With DFT (PBEsol), we obtain for the WC-type molybdenum phosphide (11-20) surface (slab thickness = 4.9 Å) an electron work function of 4.81 eV.
Calculations on the TaMn2Al (110) surface [No. 225] (slab thickness = 6.3 Å) with DFT (PBEsol) yield an electron work function of 4.83 eV.
With PBE+D3(BJ), we obtain for a free-standing 2D crystal of InPN2 [No. 156] (number of layers: 3) (remark: doubtful) an electron work function of 4.81 eV.
Calculations on neutral Te on the Cr site in a sheet of GeCrTe3 (30 atoms/cell) with DFT (PBE) yield an electron work function of 4.42 eV.